Calculated properties

Compound & Case & Method & Remark & Log10 of the reaction probability per collision from the gas (300 °C, if the layer doesn't block it) \\
\hline
reaction Rh(acac)(cod)* → Rh(cod)* + acac* on Rh(111) precovered with 10.2 H per nm² & 1.57 nm² cell, acac: acetylacetonate, cod: 1,5-cyclooctadiene & harmonic transition-state theory on RPBE//rev-vdW-DF2 & any barrier to entering the layer is left out; DFT didn't follow the whole path; may be too fast, as any rise to the separated fragments isn't counted & -18.1 \\
decomposition of surface-bound HCOOH to surface-bound CHOH and O on Mo(110) with 5.3 coadsorbed Cl atoms per nm² & A = 1.12 nm² & harmonic transition-state theory on r2SCAN+rVV10//rev-vdW-DF2 & the same calculation in rev-vdW-DF2 missed its lab check on clean surfaces' barriers; the barrier may be too high, as the path starts above the reactants' lowest state; the layer rearranges into a higher form than its reference, and a lower one may exist; any barrier to entering the layer is left out & 0.0 \\
the reaction N2H4* → 2 NH2* on Ru(0001) precovered with 1.9 (EtCp) per nm² & 1.59 nm² cell & harmonic transition-state theory on RPBE//rev-vdW-DF2 & any barrier to entering the layer is left out & -8.1 \\